{"formula": "LiCl", "sg": "No. 71", "case": "selenium atom occupying a chlorine lattice site, +1.5% biaxial strain in the (110) plane, 1/27 doping", "xc": "r2SCAN+rVV10", "substitution energy [eV]": 3.7}
{"formula": "BaPtP", "sg": "No. 198", "case": "rubidium atom occupying a barium lattice site, sublattice concentration 1/8", "xc": "r2SCAN meta-GGA", "substitution energy [eV]": 1.6}
{"formula": "ordered AlP0.5As0.5", "sg": "No. 115", "case": "zinc atom occupying an aluminum lattice site (next to 4 P), sublattice concentration 1/16", "xc": "DFT (PBE)", "substitution energy [eV]": 1.5}
{"formula": "S-phase MgCuAl2", "case": "silicon atom occupying an aluminum lattice site, sublattice concentration 1/16", "xc": "DFT (PBEsol)", "substitution energy [eV]": 0.2}
{"formula": "chalcopyrite LiInTe2", "case": "tin atom occupying an indium lattice site, sublattice concentration 1/8", "xc": "r2SCAN meta-GGA", "substitution energy [eV]": 1.3}
{"formula": "Ca2Cu6P5", "sg": "Fmmm", "case": "Cd substituting for Ca, 1 in 4", "xc": "r2SCAN meta-GGA", "substitution energy [eV]": 3.5}
{"formula": "GeSi2N4", "sg": "No. 11", "case": "oxygen atom occupying a nitrogen lattice site (site 3 of 4), sublattice concentration 1/16", "xc": "PW91", "remark": "doubtful: it includes the strain energy of another functional's geometry", "substitution energy [eV]": -0.3}
{"formula": "ordered Si0.125Ge0.875", "sg": "No. 38", "case": "aluminum atom occupying a germanium lattice site (site 4 of 5), sublattice concentration 1/28", "xc": "rSCAN", "remark": "doubtful: it includes the strain energy of another functional's geometry", "substitution energy [eV]": 0.2}
{"formula": "ZrSiC2", "sg": "P3m1", "case": "N substituting for C (site 2 of 6), 1 in 24", "xc": "PET-OMat-S (machine-learned potential)", "substitution energy [eV]": -1.5}
{"formula": "1T-PtSe2", "sg": "P-3m1", "case": "P substituting for Se, 1 in 18", "xc": "DFT-LDA", "remark": "doubtful: it includes the strain energy of another functional's geometry", "substitution energy [eV]": 0.2}
{"formula": "Al3AsSb2", "sg": "P3m1", "case": "Se substituting for Sb (site 3 of 4), 1 in 12", "xc": "PET-OMat-S+D3(BJ) (machine-learned potential)", "substitution energy [eV]": -0.7}
{"formula": "RuGe", "sg": "Pm-3m", "case": "Pd substituting for Ru, 1 in 16", "xc": "DFT (PBEsol)", "remark": "doubtful", "substitution energy [eV]": 0.2}
{"formula": "ThCr2Si2-type BaPd2As2", "case": "strontium atom occupying a barium lattice site, sublattice concentration 1/5", "xc": "DFT (PBE)", "substitution energy [eV]": 0.0}
{"formula": "zinc blende ZnS", "case": "nitrogen atom occupying a sulfur lattice site, sublattice concentration 1/16", "xc": "DFT (PBEsol)", "remark": "doubtful", "substitution energy [eV]": 3.0}
{"formula": "Fe2Ni", "sg": "No. 139", "case": "molybdenum atom occupying an iron lattice site, -2% biaxial strain in the (001) plane, 1/18 doping", "xc": "PET-OMat-S (machine-learned potential)", "substitution energy [eV]": 0.4}
{"formula": "PbSnF4", "sg": "No. 20", "case": "aluminum atom occupying a tin lattice site, sublattice concentration 1/4", "xc": "DFT (PBEsol)", "substitution energy [eV]": -1.8}
{"formula": "Si2CGe", "sg": "No. 156", "case": "phosphorus atom occupying a carbon lattice site (site 1 of 2), sublattice concentration 1/8", "xc": "PET-OMAD-S (machine-learned potential)", "substitution energy [eV]": -0.5}
{"formula": "ZrSnSe4", "sg": "No. 10", "case": "indium atom occupying a tin lattice site, sublattice concentration 1/4", "xc": "vdW-DF-C09", "remark": "doubtful: it includes the strain energy of another functional's geometry", "substitution energy [eV]": 0.2}
{"formula": "ordered PtS0.6Se1.4", "sg": "No. 156", "case": "arsenic atom occupying a selenium lattice site (site 6 of 7), sublattice concentration 1/21", "xc": "rev-vdW-DF2", "substitution energy [eV]": 0.1}
{"formula": "α-Si3N4", "case": "oxygen atom occupying a nitrogen lattice site (site 1 of 4), sublattice concentration 1/16", "xc": "PBE+D3(BJ)", "remark": "doubtful: it includes the strain energy of another functional's geometry", "substitution energy [eV]": 0.9}
{"formula": "ordered Mg0.5Zn0.5Se", "sg": "No. 115", "case": "indium atom occupying a magnesium lattice site, sublattice concentration 1/8", "xc": "DFT (PBE)", "substitution energy [eV]": 2.4}
{"formula": "full-Heusler Co2ZrGa", "sg": "Fm-3m", "case": "Al substituting for Ga, 1 in 8", "xc": "PET-OMat-S (machine-learned potential)", "substitution energy [eV]": -0.3}
{"formula": "4H-SiC", "case": "nitrogen atom occupying a carbon lattice site (site 1 of 2), sublattice concentration 1/16", "xc": "PET-OMAD-S+D3(BJ) (machine-learned potential)", "substitution energy [eV]": -1.5}
{"formula": "V2SiN2S2", "sg": "No. 187", "case": "oxygen atom occupying a nitrogen lattice site (3-fold site), biaxially strained by -2.4% in the ordered crystal's own (0001) plane, 1 out of 8", "xc": "r2SCAN meta-GGA", "remark": "doubtful: it includes the strain energy of another functional's geometry", "substitution energy [eV]": 0.5}